Computed values

r2SCAN on r2SCAN+rVV10 geometries run on free-standing (001) slab of tetragonal (P42/nmc) ZrO₂ with 12 cation layers, indexed on a 3.6 × 3.6 × 5.2 Å cell, bare (remark: not checked against measurements) finished: γ_surf (mean of both faces) = 1.4 J/m^2, total energy relative to the bulk m-phase (P21/c) = 265.5 meV per cation, bulk energy of the parent phase with respect to monoclinic P21/c bulk = 79.8 meV per cation, vacuum-level difference ΔE_vac between the two sides (absolute value) = 0.00 eV